According to DFT-r2SCAN, the iridium selenide IrSe2 (C2/m) has an electrons per atom (filled shells, Ir 5d) of 7.7, a band centre from the Fermi level (filled shells, Ir 5d) of -3.41 eV, an electrons per atom (filled shells, Se 4p) of 4.2 and a band centre from the Fermi level (filled shells, Se 4p) of -4.48 eV. According to DFT-r2SCAN, the In-Ga-Sn compound In2Ga2Sn (P4/mbm) has an electrons per atom (filled shells, Ga 4p) of 2.0, a band centre from the Fermi level (filled shells, Ga 4p) of -3.85 eV, an electrons per atom (filled shells, Sn 5s) of 1.5, a band centre from the Fermi level (filled shells, Sn 5s) of -6.48 eV, an electrons per atom (filled shells, Sn 5p) of 2.2 and a band centre from the Fermi level (filled shells, Sn 5p) of -3.21 eV.